First-principles data

r2SCAN+rVV10//rev-vdW-DF2 gives the loss of one H atom from adsorbed CH<sub>3</sub>C(CH<sub>3</sub>)CH<sub>3</sub> to the Al/Ru-terminated RuAl(110) surface, leaving CH<sub>3</sub>C(CH<sub>2</sub>)CH<sub>3</sub>* and H* (remark: not checked against measurements; the slab's lower magnetic state isn't used) a reaction energy (each species adsorbed separately) of -0.86 eV.

B3LYP-D4/C-PCM gives the transition state in the aqueous oxidation of the Ge-Ge bond of GeH(SiH3)2-GeH3 (a cluster model of SiGe) by peracetic acid (3 further explicit waters, etchant at 1 mol/L, one-step oxidation; at this point: 2 Ge-O bonds form, Ge-Ge breaks, O-O breaks and H transfer) a Ge-Ge distance (bond to the leaving group) of 2.587 Å, a magnitude of the imaginary frequency of 500 cm-1, a Ge-O distance (forming bond) of 2.414 Å and an angle between the forming bond and the bond to the leaving group of 59 degrees.